Computed values

- otherwise hydrogen-terminated Si(110) surface, band of the antisymmetric Si-H stretch of SiH3 bonded to Ge (one mode per cell) at the reacting site before the step SiH3* → SiH* + H2(g) (at two bonded surface atoms (Ge-SiH3 and Ge-H)), A_cell = 1.3 nm²: rev-vdW-DF2 (remark: not checked against measurements) infrared intensity I_⊥ (per cell, field perpendicular to the surface plane) 0.1 km/mol
- amorphous SiO2 surface with 4.1 OH groups per nm², band of the O-H stretch of hydrogen-bonded OH bonded to Si (the lower in wavenumber of 2 such; one mode per cell) at the reacting site before the step O-H* + SiH3(NiPr2) → O-SiH3* + HNiPr2, A_cell = 1.5 nm²: DFT (PBEsol) (remark: not checked against measurements; one small patch, and a learned potential made the glass; rough, from few k-points) per-cell infrared absorption intensity summed over x and y in the surface plane 2600 km/mol